Simulation summary

With PBEsol, we obtain for the 8-formula-unit BaTiO3 perovskite supercell with 2 Ca substituted for Ba and 2 Hf for Ti (single SQS, zero stress, space group Cm, pseudocubic a ≤ b ≤ c) (remark: not checked against measurements; its symmetry isn't settled; includes local shifts around the defects) an average polar displacement of Ti along a of 0.050 Å, a mean Ti polar displacement along the b axis of 0.050 Å and a mean polar off-centring of titanium along the c axis of 0.222 Å.
Calculations on a Zn_Ga-Fe_Ga pair in β-gallium oxide (charge +2, spin 3, on the Ga site with 4 O at a mean 1.84 Å and the Ga site with 6 O at a mean 2.00 Å, about C1 symmetry, nucleus: Zn with 4 O at 1.89 to 2.00 Å, part of the defect, 3.3 Å from the atom with the most spin) with DD-PBE0 on HSE06 geometries (remark: the ground state is unsure; the isotropic part lacks core polarization) yield an isotropic hyperfine coupling constant of ⁶⁷Zn of -1.98 MHz and a Zn-67 anisotropic HFCC A_dip (A∥ = A_iso + 2A_dip) of 0.33 MHz.
With TASK, we obtain for an O-vacancy complex with 2 N in place of 2 neighboring O, near the interface between amorphous HfO2 and the amorphous In2O3 beneath it (0.6 Å from interface 1 on the amorphous In2O3 side) (remark: one site in one model; a metastable level in HSE06; the glass itself may hold the carrier; includes a wider rearrangement of the stack; an unsure charge correction; the same calculation in HSE06 missed its lab check) a (+6/+5) charge transition level above the VBM of amorphous In2O3 of 1.11 eV.
With HISS, we obtain for O vacancy in the vicinity of the a-InGa3Zn2O8/a-HfO2 interface (1.4 Å from interface 1 on the amorphous InGa3Zn2O8 side) (remark: one site in one model; one charge is only metastable; the glass itself may hold the carrier; includes a wider rearrangement of the stack; a lower structure may be missing; the same calculation in HSE06 missed its lab check) a (+2/0) charge transition level above the VBM of amorphous InGa3Zn2O8 of 4.57 eV.
Calculations on one impact of a neutral 50 eV Ar atom on H-passivated Si(111) (one H per top Si) after 7.8 per nm² of H-to-F exchange (0° incidence (along the normal), aimed 0.1 Å from the top Si atom, passing an F 1.6 Å above the top at 0.10 Å and an Si at the top at 0.10 Å, slab temperature 0 K, depths from the uppermost host atom, positive into the slab) with r2SCAN molecular dynamics (remark: the slab is thin for this impact; one trajectory, not a mean) yield a depth z of the projectile 0.8 fs into the simulation of -4.83 Å, a depth z of the projectile 5 fs into the simulation of -4.18 Å, a depth z of the projectile 9.2 fs into the simulation of -3.53 Å, a depth z of the projectile 13.5 fs into the simulation of -2.92 Å, a depth z of the projectile 17.2 fs into the simulation of -2.51 Å and a depth z of the projectile 20.7 fs into the simulation of -2.28 Å.
With rev-vdW-DF2, we obtain for adsorbed SiH3SiH2SiH2 on the silicon-terminated (111) surface of CoSi2 already bearing 3.6 CO per square nanometer (simulation cell of 1.12 nm² in the surface plane) (remark: this method missed its lab check on clean surfaces) a reaction energy of formation from gaseous SiH4 and gaseous H2 of -0.78 eV.
With TASK on r2SCAN+rVV10 geometries, we obtain for HfS2 (P-3m1) with Cl on 2.08% of the S sites (6.2×10²⁰ cm⁻³) (bulk layered crystal, periodic array of neutral dopants, at the undoped r2SCAN+rVV10 lattice, no spin-orbit coupling) (remark: not checked against measurements) a computed bandgap of the undoped material of 1.941 eV.
Calculations on an ordered monolayer of C6H6O (R-OH → RO* + ½ H2, R = phenyl) on unmodified nickel (111) (grafting density 3.85 molecules/nm², 2 per simulation cell) with BEEF-vdW on rev-vdW-DF2 geometries (remark: not checked against measurements; uncertain by about 0.2 μB; a ring has leant over, and binds through its carbons) yield a spin moment change Δms of the FM slab on coating of -0.5 μB per molecule.
With ωB97M-V//r2SCAN+rVV10, we obtain for OH on the bare 4H-SiC(11-20) surface (associative (non-dissociative) adsorption at 0.93 nm⁻²) (remark: the same calculation in r2SCAN+rVV10 missed its lab check) an adsorbate binding energy Eb (more negative = stronger binding) of -4.25 eV.
Calculations on an O atom (bonded to 2 In and 2 Zn; 2.88 Å from the defect) at an O vacancy holding one H (charge +1; as H on metal; the missing O was bonded to 3 In and 1 Zn; nearest metals In at 2.0 Å, Zn at 2.2 Å, In at 2.2 Å, In at 2.7 Å and Zn at 3.3 Å) in a-InZnO (In:Zn = 2:1) with r²SCAN (remark: not checked against measurements; a learned potential made the glass; without the cell's charged background, about 0.2 eV higher per unit of positive charge; with the core hole its sign may differ) yield an O 1s BE shift (initial state only) vs. mean O BE of the defect-free film of 0.11 eV and a change in the atom's initial-state O 1s binding energy on introducing the defect of 0.24 eV.
With r2SCAN ΔSCF on r2SCAN+rVV10 geometries, we obtain for an F atom (bonded to Si; F-Si 1.58 Å) of intact adsorbed SiF4 on pristine (-111) facet of m-HfO2 (coverage 0.76 × 10¹⁴ cm⁻²) (remark: not checked against measurements; at best metastable, as a reacted form is lower) a F 1s binding energy shift relative to F bonded to Si in gas-phase SiF4 of -2.98 eV, a F 1s binding-energy shift excluding final-state relaxation, relative to F bound to Si in gaseous SiF4 of -1.65 eV and a core-hole screening part of the F 1s CLS relative to F bonded to Si in an isolated SiF4 molecule of -1.33 eV.
With LDA, we obtain for a bilayer of BiTeBr (Br-Bi-Te from the bottom) on BiTeBr (Te-Bi-Br from the bottom) in AbC BcA stacking (stacking order: bottom → top, anions: uppercase) (remark: not checked against measurements) a total energy relative to the AbC AbC-stacked bilayer of 2.85 meV per unit cell, a d_int (distance between the layers' facing atomic planes) of 2.789 Å, an interlayer shear mode of rigid layers of 12.6 1/cm and a rigid-layer LBM frequency of 23.6 1/cm.
Calculations on a La_Hf-Al_Zr pair in ordered Hf0.5Zr0.5O2 (space group Pc, #7) (polar orthorhombic phase, Hf and Zr in alternate (001) planes, charge -2, atom: Hf with 7 O at 1.99 to 2.31 Å, 3.8 Å from the defect) with r²SCAN yield a QTAIM atomic charge of Hf in the ground state of 2.62 e and a shift in the QTAIM atomic charge of Hf from its value in the defect-free crystal of -0.04 e.
Calculations on an added O atom (bonded to 1 Zn at 1.88 Å, 1 Ga at 1.90 Å and 1 In at 2.01 Å; 1.8 Å into the amorphous InGaZnO4 from the interface) at interstitial O (charge -2; 1.8 Å into the amorphous InGaZnO4 from the interface) in a stack of all-amorphous SiO2-on-InGaZnO4 stack with r2SCAN ΔSCF on HSE06 geometries (remark: atoms' shifts narrowly missed their lab check; one small model of the interface; includes a wider rearrangement of the stack) yield an oxygen 1s binding energy minus its average over the interior of the amorphous InGaZnO4 lacking the defect of -1.27 eV.
With optB86b-vdW, we obtain for an antiparallel GaSe-type AlSe/SnS2 heterobilayer (AlSe on top) in AbC/AccA stacking (sites labeled bottom to top, uppercase for anions and lowercase for cations, strained to the same lattice parameter) (remark: not checked against measurements) a valence-band maximum (VBM) vs. vacuum above the slab of -5.980 eV and a conduction band edge with respect to the vacuum level above the slab of -5.291 eV.
With r2SCAN+rVV10//rev-vdW-DF2, we obtain for the dissociation of adsorbed CH3CH2OH to adsorbed CH3CH2O and H on Ru(0001) with 2.5 preadsorbed acetylacetonate ligands per nm² (1.59 nm² cell, acac: acetylacetonate) (remark: the same calculation in rev-vdW-DF2 missed its lab check on clean surfaces' barriers; the barrier may be too high, as the path starts above the reactants' lowest state; the clean surface's cell may differ in width) a ΔΔE_TS (covered − clean, each vs. gas phase) of 0.18 eV.
Calculations on a Zn atom (bonded to 4 O; 2.55 Å from the defect) at interstitial H (charge -1; as a hydroxyl; nearest metals Zn at 2.4 Å, Ga at 2.4 Å, Zn at 2.5 Å, Zn at 2.6 Å and Ga at 2.6 Å) in amorphous In-Ga-Zn-O (In:Ga:Zn = 1:3:6) with r²SCAN (remark: not checked against measurements; a learned potential made the glass; metals trap two of the electrons, and in HSE06 such forms are almost never as stable as charge +1; includes a lasting rearrangement of the glass; without the cell's charged background, about 0.2 eV higher per unit of positive charge; with the core hole its sign may differ) yield a Zn 1s BE shift (initial state only) vs. mean Zn BE of the defect-free film of 0.03 eV and a change in the atom's initial-state Zn 1s binding energy on introducing the defect of -0.35 eV.
With HSE06 + transition-state theory with r2SCAN prefactors, we obtain for an O vacancy holding one H in amorphous In-Al oxide (In:Al = 2:1) (mean over sites) (remark: a learned potential made the glass; not checked against measurements; in r2SCAN it would probably ionise first at some sites) a common logarithm of the jump frequency in s⁻¹ for the lowest-barrier H migration step among metal cations, charge state +1, at 100 °C of -3.1, a common logarithm of the jump frequency in s⁻¹ for the lowest-barrier H migration step among metal cations, charge state +1, at 250 °C of 1.6 and a common logarithm of the jump frequency in s⁻¹ for the lowest-barrier H migration step among metal cations, charge state +1, at 400 °C of 4.2.
With r2SCAN+rVV10, we obtain for Al/V co-doped tetragonal HfO2 (P42/nmc) with 9.38% Al and 9.38% V on the cation sites (zero stress, one Hf26Al3V3O64 special quasirandom structure (SQS)) (remark: the tetragonal cell is distorted, and is tetragonal only on average) a mean BEC of Al of 3.22 e, a mean BEC of Hf of 5.22 e, a mean BEC of V of 5.34 e and a mean BEC of O of -2.52 e.
With ωB97X-D3(BJ), we obtain for the gas-phase ligand exchange Ti(CH3)2Cp2 + AlH3 → TiH(CH3)2Cp + AlH2Cp a r(Ti–H) for the bond formed in the first product of 1.71 Å, a first-product Mayer bond order for the newly created Ti–H bond of 0.95, a q_Hirshfeld(Ti) in product 1 of 0.41 e, a r_Al–C (new bond in product 2) of 2.23 Å, a Mayer bond order (MBO) of the newly formed Al–C bond in the second product of 1.88 and a Hirshfeld charge on Al in the second product of 0.40 e.
Calculations on an O atom (in O4Ru; bonded to Ru; one of 2 alike) of reacted RuO4 (turned into CH3O4Ru (with CH3 from the slab, on Si)) on α-cristobalite SiO2(101) with a surface Si–CH3 density of 4.9 nm⁻² (coverage 0.61 × 10¹⁴ cm⁻²) with r2SCAN ΔSCF on r2SCAN+rVV10 geometries (remark: not checked against measurements; other products may be lower) yield an O 1s binding-energy shift excluding final-state relaxation, relative to O bound to Ru in gaseous RuO4 of -1.02 eV.
Calculations on a Hf atom (bonded to 7 O at 2.03 to 2.26 Å; 2.7 Å from the defect's centre; 4.8 Å into the amorphous HfO2 from the interface) at interstitial H (charge +1; 5.8 Å into the amorphous HfO2 from the interface) in a stack of a-HfO2 on monolayer WS2 with HSE06 ΔSCF on HSE06+D3(BJ) geometries (remark: atoms' shifts narrowly missed their lab check; one small model of the interface; the frozen core made Hf's shifts 21% too large in test molecules) yield a defect-induced shift in the Hf 4f binding energy of the same atom of 0.40 eV.
With r²SCAN, we obtain for an In atom (bonded to 6 O at 2.05 to 2.43 Å) in amorphous In-Ga-Zn-O (In:Ga:Zn = 2:1:2) (quenched sample no. 6, free of defects) (remark: such values missed their lab check, which had only other elements; a learned potential made the glass) a ¹¹⁵In quadrupolar coupling constant C_Q of -310 MHz and an electric field gradient asymmetry parameter of 0.46.
Calculations on Rh(hfac)(CO)2 adsorbed on Rh(111) precovered with 5.7 CO per nm² (1.57 nm² cell, hfac: hexafluoroacetylacetonate) with rev-vdW-DF2 yield a longest C-F bond length in the adsorbate of 1.36 Å.
Calculations on the reactant complex of the gas-phase ligand exchange Ir(Me-amd)(CO)2 + AlCl3 → IrCl(CO)2 + Al(Me-amd)Cl2 (singlet; Me-amd: N,N'-dimethylacetamidinate) with PW6B95-D3(BJ)//ωB97X-D3(BJ) (remark: not checked against measurements) yield a H_rel (298 K, separated reactants as zero) of -158.5 kJ/mol.
With ωB97M-V/SMD//B3LYP-D4, we obtain for the aqueous cleavage of the Si-N bond of Si(NH2)2(OH)-NHSiH3 (a cluster model of silicon nitride) by H3PO4 (2 further explicit waters, etchant at 1 mol/L, associative path) (remark: this method missed its lab check; probably overstates the barrier, as another protonated group would leave first; another path, with a much lower barrier, may be taken instead; ωB97M-V's Si-N barriers are far below those from measured etch rates) a gas-phase electronic energy component of the Gibbs free energy of activation at 25 °C of 28.6 kJ/mol, a continuum solvation component of the Gibbs free energy barrier at 25 °C of 27.2 kJ/mol, a ZPE correction to the activation free energy at 25 °C of -14.1 kJ/mol, a thermal enthalpy component of the free energy barrier at 25 °C of -3.7 kJ/mol and a contribution of the entropy of activation to ΔG‡ at 25 °C (−TΔS‡) of 8.1 kJ/mol.
With PBEsol ΔSCF on HSE06 geometries, we obtain for an O atom (bonded to 2 Si at 1.66 to 1.67 Å with an angle of 142°; 1.7 Å from the defect's centre; 0.1 Å into the amorphous HfO2 from the interface) at a Si dangling bond (backed by two Si and one O) (charge 0; spin moment 1 μB; 0.5 Å into the Si from the interface) in a stack of HfO2 film on the Si(001) substrate (remark: atoms' shifts narrowly missed their lab check; one small model of the interface) an initial-state contribution to the O 1s core-level shift relative to the same atom without the defect of 0.07 eV and a final-state relaxation contribution to the O 1s BE shift vs. the same atom with no defect of -0.16 eV.
With PBEsol on HSE06 geometries, we obtain for Pt on Zr's site in monoclinic ZrO2 (space group P21/c) (charge +1, spin 1/2, about C1 symmetry, nucleus: Zr with 7 O at 2.04 to 2.34 Å, 2.34 Å from the atom with the most spin) (remark: hardly checked against measurements for such a metal; the isotropic part is numerically unsure by about 3 MHz; the isotropic part lacks core polarization) a ⁹¹Zr isotropic hyperfine coupling constant of 3.89 MHz.
With HSE06 on r2SCAN geometries, we obtain for an O atom (bonded to 2 Ga and 1 Zn; 3.25 Å from the defect) at an O vacancy (charge 0; the missing O was bonded to 1 Ga and 2 Zn; nearest metals Ga at 1.4 Å, Zn at 1.5 Å, Zn at 1.8 Å, Ga at 3.3 Å and Ga at 3.4 Å) in a-GaZnO (Ga:Zn = 1:1) (remark: such values missed their lab check; a learned potential made the glass; the sign means little, as η is near 1) a NQCC C_Q for ¹⁷O of -3.62 MHz.
Calculations on an In atom (with a share of the trapped electrons; neighbours O at 2.11, 2.15, 2.17 and 2.32 Å; nearest metal Ga at 2.62 Å; 2.23 Å from the defect) at an O vacancy (charge 0; the missing O was bonded to 2 In and 2 Ga; nearest metals Ga at 1.0 Å, Ga at 2.2 Å, In at 2.2 Å, In at 2.8 Å and Ga at 3.2 Å) in a-InGaO (In:Ga = 1:5) with r²SCAN (remark: such values missed their lab check, which had only other elements; a learned potential made the glass) yield a ¹¹⁵In quadrupolar coupling constant C_Q of -250 MHz and an electric field gradient asymmetry parameter of 0.79.
Calculations on the Si3H8* → SiH3SiH2SiH2* + H* step on Si-terminated NiSi2(111) at a CH2CHCH2 precoverage of 5.2 nm⁻² (simulation cell of 1.15 nm² in the surface plane) with rev-vdW-DF2 (remark: the layer has a lower arrangement that the search missed; the surface itself rearranges; the search may have missed a lower arrangement of the layer; the barrier may be too low, as DFT didn't follow the whole path) yield a dTS(Si-H), breaking bond of 2.39 Å, a transition-state imaginary-mode wavenumber with immobile slab atoms, sign dropped of 633 1/cm, a net atomic Bader charges summed over the adsorbate in the transition state of -0.38 e and a zero-point vibrational energy correction to the forward reaction barrier of -0.13 eV.
Calculations on the band of the symmetric W-F stretch of F bonded to two W (mixed with the W-F stretch of F bonded to Mo and W; one mode per cell) at the reacting site after the step MoF6 → MoF5* + F* on W(110) (clean) (lateral cell size 1.1 nm²) with r2SCAN+rVV10 (remark: such values missed their lab check in r2SCAN+rVV10; the product may have lower forms) yield a harmonic frequency of 454 1/cm.